Ag2 Ca1 (P6/mmm) by r²SCAN → permittivity at 633 nm (ε1) -8.8, permittivity at 633 nm (ε2) 11
Mg6Au5Sn (Immm) by r²SCAN → states at the Fermi level 0.26 per eV per atom